formula	space group	case	theory	remark	result
ytterbium indium nitride (Yb$_{3}$InN$_{2}$)	P6$_{3}$/mmc	-	optPBE-vdW	-	DOS near E$_{F}$ (about ±0.4 eV) 1.052 states/eV per atom
Ta-V-Ni-Hg compound TaV$_{2}$Ni$_{6}$Hg$_{3}$	Cmmm	-	r²SCAN+rVV10	-	DOS near E$_{F}$ (about ±0.4 eV) 0.794 states/eV per atom
ordered SnSSe$_{0.25}$Te$_{0.75}$	P3m1	biaxial ε$_{∥}$ = +2%, (0001) plane	rev-vdW-DF2	-	DOS near E$_{F}$ (about ±0.4 eV) 0.353 states/eV per atom; strain energy 6.186 meV per atom; direction-averaged in-plane stress σ$_{ip}$ (positive for tension) 1.757 GPa
Ag$_{2}$CdSnSSe$_{3}$	Amm2	-	PBEsol	-	DOS near E$_{F}$ (about ±0.4 eV) 0.307 states/eV per atom; total energy with respect to the Cm-ordered phase 51.65 meV per atom
Ca-Cu-Au-Sn compound CaCuAuSn$_{2}$	Cm	-	r2SCAN	-	DOS near E$_{F}$ (about ±0.4 eV) 0.359 states/eV per atom; total energy with respect to the P2/c-ordered phase -2.527 meV per atom
Zn7S5SeTe	R3m	-	r2SCAN	-	DOS near E$_{F}$ (about ±0.4 eV) 0.116 states/eV per atom
magnesium nickel silicide (MgNi$_{2}$Si$_{3}$)	I4/mmm	-	MS2	-	DOS near E$_{F}$ (about ±0.4 eV) 0.478 states/eV per atom
FeCo4Pt6Rh	Pmm2	-	vdW-DF	-	DOS near E$_{F}$ (about ±0.4 eV) 1.161 states/eV per atom; spin polarization near E$_{F}$ -43.22 %; largest atomic spin magnetic moment 2.998 μB
Zr4S5Se2Te	P3m1	at 8 GPa	rMGGAC	doubtful: the average over energy may be far from the value at the Fermi level itself, and can even change the other way	DOS near E$_{F}$ (about ±0.4 eV) 0.340 states/eV per atom
Li-Ni compound LiNi$_{2}$	Imma	-	r2SCAN	-	DOS near E$_{F}$ (about ±0.4 eV) 0.728 states/eV per atom; spin polarization near E$_{F}$ -62.77 %; largest atomic spin magnetic moment 0.632 μB
ordered PtGe$_{0.5}$Sn$_{0.5}$	Fdd2	-	PBEsol	-	DOS near E$_{F}$ (about ±0.4 eV) 0.401 states/eV per atom; Hill shear modulus 42.55 GPa; VRH-averaged elastic modulus E 116.8 GPa; VRH Poisson's ratio 0.372; aggregate compressional wave velocity V$_{P}$ 3.991 km/s; aggregate shear-wave velocity V$_{S}$ 1.799 km/s
Co$_{5}$Ni$_{2}$Si$_{2}$Ge$_{2}$	P3m1	-	PBEsol	-	DOS near E$_{F}$ (about ±0.4 eV) 0.927 states/eV per atom; spin polarization near E$_{F}$ -3.07 %; largest atomic spin magnetic moment 0.094 μB
Ca2LaYMg4Si4	C2/m	-	r²SCAN+SOC	-	DOS near E$_{F}$ (about ±0.4 eV) 0.332 states/eV per atom
Nb2C	Pnma	-	GAM	-	DOS near E$_{F}$ (about ±0.4 eV) 0.411 states/eV per atom
UTcC2	Pnma	-	PBEsol	-	DOS near E$_{F}$ (about ±0.4 eV) 1.160 states/eV per atom
nickel indium gallium nitride (Ni$_{6}$InGaN)	I$\bar{4}$m2	-	PBEsol	-	DOS near E$_{F}$ (about ±0.4 eV) 0.635 states/eV per atom